First-principles data

Compound, Case, Theory, Remark, Energy change on moving the solute from its most stable site in bulk Mo to this site (negative if bound) [eV]
interstitial C at the asymmetric 52.2° grain boundary (3 -4 0)/(2 -11 10) (Σ75) in bcc Mo, "site ranked 72 of 140 from the most stable by a learned potential, 0.67 solute atoms per nm²", RPBE, not checked against measurements, -0.84